Crystal, System, Functional, Remark, Result
amorphous InGaZnO4 quenched at 270 K/ps, "O atom (bonded to 2 In and 2 Zn; 3.30 Å from the defect) at an O vacancy holding one H (charge +1; as H on metal; the missing O was bonded to 2 In, 1 Ga and 1 Zn; nearest metals Ga at 1.8 Å, Zn at 2.2 Å, In at 2.6 Å, In at 2.8 Å and Ga at 3.3 Å)", r2SCAN, such values missed their lab check; a learned potential made the glass, quadrupole coupling C_Q of ¹⁷O -4.70 MHz; field-gradient asymmetry η 0.11
"amorphous SiO2 with a methylated surface, used as a model of SiOCH, having 2.8 Si-CH3 and 1.4 OH per square nanometer", "butanethiol adsorbed, 1.45 nm² supercell", transition-state theory on r2SCAN+rVV10, not checked against measurements; one patch of a glass that a learned potential made; the slab may have a lower form, Arrhenius activation energy of molecular desorption (250 °C) 0.64 eV; log10 of the prefactor of molecular desorption in s⁻¹ (250 °C) 16.9; log10 of the rate constant of molecular desorption in s⁻¹ (150 °C) 9.3; log10 of the rate constant of molecular desorption in s⁻¹ (250 °C) 10.8; log10 of the rate constant of molecular desorption in s⁻¹ (350 °C) 11.7; log10 of the rate constant of molecular desorption in s⁻¹ (450 °C) 12.4
0.25 ML O(hcp)/Ru(0001) in the (2×2) phase, "tricarbonyl(trimethylenemethane)ruthenium adsorbed, 1.01 nm² slab cell, gas phase at 10 Pa", transition-state theory on rev-vdW-DF2//r2SCAN+rVV10, not checked against measurements, "log10 of the equilibrium fractional coverage by the intact molecule, ignoring reactions (250 °C) 0.0"
fluorinated monoclinic HfO2(-111) surface (18.3 F/nm²), "O atom (bonded to H and C, and to Hf of the surface; donating an H bond to F) of intact adsorbed EtOH, adsorbed at a surface density of 0.76 × 10¹⁴ per cm²", HSE06 ΔSCF on r2SCAN+rVV10 geometries, "not checked against measurements; the surface is metastable, as it has a lower form; a bond of the surface opens", core-level O 1s binding-energy shift (relative to O bonded to H and C in gaseous EtOH) 1.07 eV